DFT results

We ran r2SCAN on Nb2MoB2(211) surface (P4/mbm) and found that its E_surf is 3.28 J m⁻². We ran r2SCAN on Sr3GeO5(101) surface (P4/ncc) and found that its E_surf is 0.93 J m⁻². We ran r2SCAN on CaPbZr2O6(010) surface (Pmc2_1) (remark: perhaps lowered by a distortion) and found that its E_surf is 1.13 J m⁻². We ran r2SCAN+rVV10 on Bi3In3Se8(10-11) surface (R-3m) and found that its E_surf is 0.31 J m⁻². When the (131) surface of Zr3ON (C2/m) is calculated with r2SCAN, the E_surf is 1.47 J m⁻². We ran r2SCAN on the (110) surface of Li2RhGa (F-43m) and found that its E_surf is 1.08 J m⁻². When nine-layer rhombohedral barium ruthenate(02-21) surface is calculated with r2SCAN, the E_surf is 1.01 J m⁻². We ran r2SCAN on the (11-3) surface of Zn2TeS (Cm) and found that its E_surf is 0.36 J m⁻².